Computed values

Formula & System & Method & Remark & Result \\
\hline
diffusion of the interstitial C along the coincidence interface of tetragonal MoSi2(110) with two sheets of graphene & 4:13 surface unit cell match, twist angle 13.9°, graphene strain 2.1% and 1.8% & RPBE+D4 & the same calculation in r2SCAN missed its lab check; an idealized interface; its electronic state is unsure; its dispersion energy is unsure & E$_{m}$ along [$\bar{1}$11] 1.51 eV; migration barrier in the plane, perpendicular to [$\bar{1}$11] 1.51 eV; migration barrier along the easiest direction, referenced to bulk 1.00 eV; migration barrier in the easiest direction minus the bulk's, plus the segregation energy -2.61 eV \\
amorphous oxide with a metal composition of In:Ga:Zn = 1:1:2 & O atom (bonded to 1 In, 1 Ga and 1 Zn; 3.14 Å from the defect) at an O vacancy (charge 0; the missing O was bonded to 2 In and 1 Ga; nearest metals Ga at 1.5 Å, In at 1.7 Å, In at 2.2 Å, Ga at 3.3 Å and Ga at 3.5 Å) & LAK on r2SCAN geometries & such values missed their lab check; a learned potential made the glass & ¹⁷O QCC (C_Q) 4.77 MHz \\